DFT results

PdAu2Sn4 (R-3m); r2SCAN; magnitude of the Au quadrupole coupling constant 102 MHz; highest zero-field quadrupole resonance frequency of the Au nuclei 51.1 MHz
Hf2CoPt9 (P4/mmm); r2SCAN; magnitude of the Co quadrupole coupling constant 30.1 MHz; highest zero-field quadrupole resonance frequency of the Co nuclei 6.27 MHz